First-principles data

1. BaGa4Sb2O12 [No. 87]: r2SCAN shifted to the HSE06 gap refractive index at long wavelengths 1.86, electronic permittivity 3.47, refractive index at 589 nm 1.89, birefringence at long wavelengths 0.038, birefringence at 589 nm 0.038, Abbe number 47
2. Sc3HfIn4 [Pmma]: DFT (r2SCAN) electrons per atom (filled shells, In 5p) 2.4, band centre from the Fermi level (filled shells, In 5p) -2.78 eV
3. AgHgI2 [No. 2]: r2SCAN+rVV10 bulk modulus 17 GPa
4. K4Ge(P2S6)2 [C2/c]: r2SCAN+rVV10 shear modulus 8.6 GPa, Young's modulus 21.8 GPa, Poisson ratio 0.27, density 2.30 g/cm³, hydrostatic bulk modulus 15.4 GPa, universal anisotropy index 0.67; vs experimental value: K4Ge(P2S6)2 (monoclinic): density 2.251 g/cm³ (single crystal, calculated from X-ray cell)
5. Y3Ir7Zn2 [No. 166]: DFT (r2SCAN) interband ε2 (3 eV) 14, interband ε2 (5 eV) 6.8
6. PbV2(P2O7)2 [No. 2]: r2SCAN+U electrons per atom (filled shells, P 3p) 1.1, band centre from the valence band top (filled shells, P 3p) -7.12 eV, electrons per atom (filled shells, O 2p) 5.0, band centre from the valence band top (filled shells, O 2p) -4.74 eV
7. Ca2IrAl [R3m]: r2SCAN+rVV10 wavelength (dip in reflectance) 610 nm, reflectance (dip in reflectance) 36 %
8. CaSc2Zr3N6 [No. 12]: DFT (r2SCAN) mean Bader charge (Ca) 1.37 e, mean Bader charge (Sc) 1.81 e, mean Bader charge (Zr) 2.16 e, mean Bader charge (N) -1.91 e
9. Ag2MgO4 [I41/a]: DFT (r2SCAN) field gradient Vzz (O) -13.0 ×10²¹ V/m², field gradient's asymmetry (O) 0.44, quadrupole coupling size (O) 8.06 MHz, highest NQR line (O) 2.33 MHz
10. Cs2CaCd2Se4 [No. 12]: r2SCAN+rVV10 formation energy -1.38 eV per atom
11. Y2MnGa6 [No. 225]: DFT (r2SCAN) volume 18.4 Å³ per atom
12. Sc5Ru [C2/m]: DFT (r2SCAN) electrons per atom (filled shells, Sc 3d) 1.8, band centre from the Fermi level (filled shells, Sc 3d) -1.18 eV, electrons per atom (filled shells, Ru 4d) 7.5, band centre from the Fermi level (filled shells, Ru 4d) -2.22 eV
13. Ca2Pd4InGe3 [No. 115]: DFT (r2SCAN) plasma frequency 4.85 eV, rms Fermi velocity 6.12 ×10⁵ m/s, resistivity times mean free path 13.2 ×10⁻¹⁶ Ω m², lowest plasma frequency 3.47 eV, highest plasma frequency 5.41 eV, resistivity times mean free path along best axis 10.4 ×10⁻¹⁶ Ω m²
14. Ac2SnI2 [No. 166]: r2SCAN+rVV10 mean Bader basin volume (Ac) 29.3 Å³, mean Bader basin volume (Sn) 50.0 Å³, mean Bader basin volume (I) 54.8 Å³
15. Ga2Al [P4/mmm]: DFT (r2SCAN) mean Bader basin volume (Ga) 20.6 Å³, mean Bader basin volume (Al) 12.2 Å³
16. Sr2GaO3Cl [No. 129]: r2SCAN shifted to the HSE06 gap onset of direct absorption at 1 per μm 4.75 eV, theoretical onset above band gap 0.60 eV, onset of direct absorption at 10 per μm 5.12 eV, direct absorption at 589 nm 0.00 per μm, efficiency of an ideal solar cell 0.5 μm thick by direct absorption 0.0 %